| Compound | Symmetry | Case | Method | Remark | DOS within ~0.2 eV of E_F [states/eV per atom] |
|---|---|---|---|---|---|
| TiNbSi4 | Amm2 | (010) surface, 5.3 Å film | GGA-PBEsol | - | 0.661 |
| CdSnSb2 | - | (11-20)-oriented film, about 7 Å thick (on the ordered crystal's own axes) | GGA-PBE | doubtful: the k-mesh, or the interpolation on it, may be too coarse | 0.547 |
| YAg2 (100) surface | I4/mmm, No. 139 | 5.4 Å film | GGA-PBE | - | 0.815 |
| PtSn4 | Ccce | (110) surface, 8.4 Å film | WC | - | 0.486 |